First-principles data

V5Al (Cmmm), at 10 GPa / r2SCAN / volume: 12.9 Å³ per atom
anti-CdCl2-type yttrium hypocarbide / PBEsol (remark: without LO-TO splitting) / highest-frequency Γ mode without LO–TO splitting: 396 cm^-1
Na2Fe2OS2 (I4/mmm) / WC / E_f: -0.93 eV atom⁻¹
InB4P3As2 (Imm2) / HSE06 / computed band gap: 0.65 eV